Computed values

When the (3 1 1) α′-Ag<sub>3</sub>In surface (7.5 Å thin film) is calculated with DFT (r2SCAN), the average nearest-neighbor distance ⟨d<sub>NN</sub>⟩ is 2.823 angstrom, the geometric slab thickness excluding atomic radii is 6.196 angstrom and the smallest interatomic separation is 2.792 angstrom.
When the (100) surface of Zr4Zn2S (C2/m) (4.4 Å film) is calculated with DFT (r2SCAN), the average nearest-neighbor distance ⟨d<sub>NN</sub>⟩ is 2.537 angstrom, the geometric slab thickness excluding atomic radii is 2.869 angstrom and the smallest interatomic separation is 2.413 angstrom.
We ran DFT (r2SCAN) on the (11-20) Mg<sub>4</sub>Au<sub>3</sub>Cu surface (R-3m, No. 166) (4.6 Å thin film) and found that its average nearest-neighbor distance ⟨d<sub>NN</sub>⟩ is 2.720 angstrom, its geometric slab thickness excluding atomic radii is 2.822 angstrom and its smallest interatomic separation is 2.697 angstrom.
When the (1 0 0) matlockite-type BaFI surface (9.2 Å thin film) is calculated with DFT-PBEsol, the average nearest-neighbor distance ⟨d<sub>NN</sub>⟩ is 2.878 angstrom, the geometric slab thickness excluding atomic radii is 7.312 angstrom and the smallest interatomic separation is 2.545 angstrom.
When a (100) surface slab of YZrGe (around 8 Å in thickness, indices relative to the ordered structure's axes, outermost Y exchanged for Dy) is calculated with DFT-PBEsol, the average nearest-neighbor distance ⟨d<sub>NN</sub>⟩ is 2.844 angstrom, the z<sub>max</sub> − z<sub>min</sub> of the atomic positions is 6.248 angstrom and the separation between a replacement atom and the closest atom in the rest of the thin film is 2.924 angstrom.
When the (1 1 0) Ni<sub>3</sub>In<sub>4</sub> surface (C2/m, No. 12) (7.8 Å thin film) is calculated with DFT (r2SCAN), the average nearest-neighbor distance ⟨d<sub>NN</sub>⟩ is 2.527 angstrom, the geometric slab thickness excluding atomic radii is 6.875 angstrom and the smallest interatomic separation is 2.422 angstrom.
We ran DFT-PBEsol on the (0 1 0) surface plane of barium metavanadate (BaV<sub>2</sub>O<sub>6</sub>) (C2/m, No. 12) (7.5 Å thin film) and found that its average nearest-neighbor distance ⟨d<sub>NN</sub>⟩ is 1.785 angstrom, its geometric slab thickness excluding atomic radii is 6.077 angstrom and its smallest interatomic separation is 1.631 angstrom.
When the (0 1 0) CuHgInTe<sub>3</sub> surface (Cm, No. 8) (8.9 Å thin film) is calculated with DFT (r2SCAN), the average nearest-neighbor distance ⟨d<sub>NN</sub>⟩ is 2.634 angstrom, the geometric slab thickness excluding atomic radii is 7.234 angstrom and the smallest interatomic separation is 2.518 angstrom.